Calculated properties

We ran PET-OMAD-S (machine-learned potential) on ordered Sc0.5Ga0.5N (Pmmn) and found that its atomic volume is 10.3 Å3/atom. We ran HSE06 on CsRbHgTe (F-43m) and found that its computed lowest direct band-gap energy E_dir is 2.712 eV and its median photon energy of the optical transitions is 3.866 eV.